Computed values

* a single W adatom on Cu(110) under 1.5% of biaxial compression: r²SCAN+rVV10 (remark: this method missed its lab check on metal adatoms; the adatom is metastable, as it's lower once it enters or rearranges the surface; the adatom is partly embedded, or the surface buckles under it) ΔE_ads from the free atom (negative = exothermic) -4.214 eV
* individual tungsten atom adsorbed on the (110) surface of tantalum under an equibiaxial compressive strain of 3%: r²SCAN+rVV10 (remark: this method missed its lab check on metal adatoms) ΔE_ads from the free atom (negative = exothermic) -6.459 eV
* individual molybdenum atom adsorbed on the (111) surface of gold under an equibiaxial compressive strain of 3%: r²SCAN+rVV10 (remark: this method missed its lab check on metal adatoms; the adatom is metastable, as it's lower once it enters or rearranges the surface) ΔE_ads from the free atom (negative = exothermic) -2.576 eV
* a single Ag adatom on Rh(111) under 3% of biaxial tension: RPBE (remark: the same calculation in r2SCAN+rVV10 missed its lab check on metal adatoms; the program warned about an electronic state) ΔE_ads from the free atom (negative = exothermic) -1.992 eV
* individual Nb atom on the (110) surface of W: DFT-PBEsol (remark: the same calculation in r2SCAN+rVV10 missed its lab check on metal adatoms) ΔE_ads from the free atom (negative = exothermic) -7.170 eV
* single Sn adatom on clean NiSi(010) (Pnma setting with b as the shortest axis): RPBE (remark: the same calculation in r2SCAN+rVV10 missed its lab check on metal adatoms; probably depends on the cell's size; the thin slab distorts; the surface is metastable, as it has a lower form) ΔE_ads from the free atom (negative = exothermic) -3.610 eV
* single Na atom adsorbed on the H-passivated Si(100)-2×1 surface with one H per dimer atom: DFT-PBEsol (remark: the same calculation in r2SCAN+rVV10 missed its lab check on metal adatoms) ΔE_ads from the free atom (negative = exothermic) -1.176 eV
* single adsorbed silver atom on a pseudomorphic silver double layer supported on Ru(0001): DFT-PBEsol (remark: the same calculation in r2SCAN+rVV10 missed its lab check on metal adatoms; the adatom is metastable, as it's lower once it enters or rearranges the surface; the added element's arrangement is assumed) ΔE_ads from the free atom (negative = exothermic) -2.290 eV
* a single Al adatom on Ti(0001) under 3% of biaxial compression: RPBE (remark: the same calculation in r2SCAN+rVV10 missed its lab check on metal adatoms; the clean slab's structure differs between functionals) ΔE_ads from the free atom (negative = exothermic) -3.334 eV